r²SCAN gives an O atom (bonded to 1 In, 1 Ga and 1 Zn; 2.90 Å from the defect) at interstitial H (charge +1; as a hydroxyl; nearest metals Zn at 2.6 Å, In at 2.6 Å, In at 2.7 Å, Zn at 2.9 Å and Zn at 3.1 Å) in low-density a-InGaZnO₄ model with ρ = 5.24 g·cm⁻³ (remark: such values missed their lab check; a learned potential made the glass) a ¹⁷O quadrupolar coupling constant C_Q of 5.27 MHz and an EFG asymmetry parameter η of 0.22.